Computed values

Q: What does SCAN give for a neutral titanium-site vacancy (VTi) in trigonal HfTiP (P31m, No. 157) (supercell of 27 atoms)?
A: The electronic density of states near the Fermi level (within about 0.4 eV) is 0.533 states/eV per atom.

Q: What does r2SCAN meta-GGA give for orthorhombic BaLaCuS2Se (Cmcm, No. 63)?
A: The unit-cell parameter a is 4.190 Å, the b lattice parameter is 13.78 Å and the unit-cell edge length c is 11.13 Å.

Q: What does r2SCAN+rVV10 give for S substituting for C (site 1 of 2) in V4GaC3 (P63/mmc) (5.56% S)?
A: The electronic density of states near the Fermi level (within about 0.4 eV) is 0.454 states/eV per atom.

Q: What does GGA-PBEsol give for substitutional tellurium on the bismuth site (TeBi) (site 1 of 2) in tetragonal KNaMg2Bi2 (P4mm, No. 99) (1 of 8 replaced)?
A: The substitution energy is -0.33 eV.

Task: estimate the HSE06 hybrid DFT result for the (11-20) surface of Mg3Ni2In2 (R-3m) (11.2 Å film).
Answer: calculated energy band gap 0.00 eV

Q: What does r2SCAN+rVV10 give for a substitutional iron impurity (FeNi) in hexagonal close-packed Ni (1 of 36 replaced)?
A: The substitution energy is -0.56 eV.

Q: What does HSE06 hybrid DFT give for the (11-20) surface of RbCeSe2 (R-3m) (4.3 Å film)?
A: The IP is 4.94 eV.

Task: estimate the r2SCAN+D3(BJ) result for a neutral gold antisite on the silver site (AuAg) in monoclinic Au2AgTe4 (C2/c, No. 15) (supercell of 28 atoms).
Answer: electronic density of states near the Fermi level (within about 0.4 eV) 0.364 states/eV per atom